interstitial H near the interface of amorphous HfO2 on amorphous SiO2, 0.4 Å into the amorphous SiO2 from interface 2, bonded to 1 O at charge +1, bonded to 1 Si at charge -1 by DFT-HSE06 (remark: one site in one model; shallow levels aren't counted; its depth differs with its charge) => preferred charge state for a Fermi level at the valence band top of amorphous HfO2 1 e, equilibrium charge state at E_F = E_C in a-HfO2 -1 e
vacant O site near the boundary between non-crystalline HfO2 and non-crystalline Al2O3, 3.0 Å into the amorphous HfO2 from interface 2, at a site bonded to 2 Hf by HISS (remark: one site in one model; shallow levels aren't counted; a lower structure may be missing) => preferred charge state for a Fermi level at the valence band top of amorphous HfO2 2 e, equilibrium charge state at E_F = E_C in a-HfO2 0.00 e